First-principles data

At the HSEsol level, C₂₈H₁₂F₄N₄O₂S₂ (space group P-1, triclinic) (at p = 4 GPa) (remark: doubtful) shows a direction-averaged hole mass m_h (harmonic mean) of 1.044 m₀.

According to r2SCAN meta-GGA, cubic perovskite rubidium tantalate (with the lattice vectors of KTaO₃) (remark: doubtful) has a direction-averaged hole mass m_h (harmonic mean) of 1.417 m₀.

According to AM05, Li₂KICl₂ (space group I-42m, tetragonal) (remark: doubtful) has a direction-averaged hole mass m_h (harmonic mean) of 2.208 m₀.

At the TASK level, xenon (space group Im-3m, cubic) (at p = 2 GPa) (remark: doubtful) shows a direction-averaged hole mass m_h (harmonic mean) of 1.212 m₀.

According to r2SCAN meta-GGA, MgZnMo₂O₈ (space group P2, monoclinic) ([010]–[001] shear strain: +1.5%) (remark: doubtful) has a direction-averaged hole mass m_h (harmonic mean) of 2.389 m₀.

According to rev-vdW-DF2, Ge2S3H2 (space group R-3) (-0.75% biaxial strain in the (0001) plane) (remark: doubtful: two programs disagree under rev-vdW-DF2) has a direction-averaged hole mass m_h (harmonic mean) of 6.748 m₀.

At the DFT (PBEsol) level, Hg₂Zn₅S₅Se₂ (space group R3m, rhombohedral) shows a direction-averaged hole mass m_h (harmonic mean) of 0.291 m₀.

According to r²SCAN+D3(BJ), C₃H₁₂GaN (space group R3m, rhombohedral) (remark: doubtful) has a direction-averaged hole mass m_h (harmonic mean) of 2.053 m₀.

According to r2SCAN meta-GGA, LuMoN₃ (space group Ama2, orthorhombic) has a direction-averaged hole mass m_h (harmonic mean) of 0.779 m₀ and a median optical excitation energy of 5.099 eV.

At the HSE06+D3 level, carbon diselenide (space group P4₂/mnm, tetragonal) (remark: doubtful) shows a direction-averaged hole mass m_h (harmonic mean) of 0.949 m₀.

According to HISS, C8H9NOS (space group P-1) (remark: doubtful) has a direction-averaged hole mass m_h (harmonic mean) of 2.640 m₀.

At the DFT (PBEsol) level, Li2MoO4 (space group Fd-3m) (remark: doubtful) shows a direction-averaged hole mass m_h (harmonic mean) of 1.851 m₀.

According to DFT (PBEsol), a sheet of Sn4Se3Te (+0.75% biaxial strain in its plane) (remark: doubtful) has a direction-averaged hole mass m_h (harmonic mean) of 0.083 m₀.

At the r²SCAN-L level, B₂PAs (space group R3m, rhombohedral) (+2.4% equibiaxial strain in (10-10), other strain components zero) shows a direction-averaged hole mass m_h (harmonic mean) of 0.261 m₀, an E(ε) − E(0) of 16.97 meV per atom and a mean in-plane stress σ_∥ (positive = tensile) of 8.673 GPa.

At the DFT (PBEsol) level, BaAs₂O₆ (space group C2/c, monoclinic) (+1.5% [001] uniaxial strain) (remark: doubtful) shows a direction-averaged hole mass m_h (harmonic mean) of 1.751 m₀.

According to mBJ, RbKC₂O₂ (space group Cmcm, orthorhombic) (+1.5% [010] uniaxial strain) (remark: doubtful) has a direction-averaged hole mass m_h (harmonic mean) of 4.275 m₀.

According to r2SCAN meta-GGA, Na₂SiSe₃ (space group Cmc2₁, orthorhombic) (-1% (001) biaxial strain) has a direction-averaged hole mass m_h (harmonic mean) of 1.050 m₀, an E(ε) − E(0) of 1.008 meV per atom and a mean in-plane stress σ_∥ (positive = tensile) of -0.665 GPa.

At the r²SCAN+D4 level, Yb₄Bi₂O (space group I4/mmm, tetragonal) (remark: 4f levels left out) shows a direction-averaged hole mass m_h (harmonic mean) of 0.170 m₀ and a median optical excitation energy of 3.719 eV.

At the DFT-LDA level, TiSiO4 (space group F-43m) (remark: doubtful) shows a direction-averaged hole mass m_h (harmonic mean) of 1.602 m₀.

At the DFT-LDA level, Sr₃SnHf₂O₉ (space group P4/mmm, tetragonal) (at p = 1.5 GPa) shows a direction-averaged hole mass m_h (harmonic mean) of 1.259 m₀.

According to rev-vdW-DF2, ScSb3Se4Te2 (space group Cm) (remark: doubtful) has a direction-averaged hole mass m_h (harmonic mean) of 0.342 m₀.

At the DFT-LDA level, Cu₂ZnSiSe₂Te₂ (space group C2, monoclinic) shows a direction-averaged hole mass m_h (harmonic mean) of 0.193 m₀.

According to vdW-DF-cx, C18H10Cl2O2S2 (space group P-1) (remark: doubtful) has a direction-averaged hole mass m_h (harmonic mean) of 7.321 m₀.

At the BLYP level, corundum-type indium sesquioxide (space group R-3c, rhombohedral) ([1-100] axis strained by -4.5%, remaining dimensions unchanged) (remark: doubtful) shows a direction-averaged hole mass m_h (harmonic mean) of 1.393 m₀.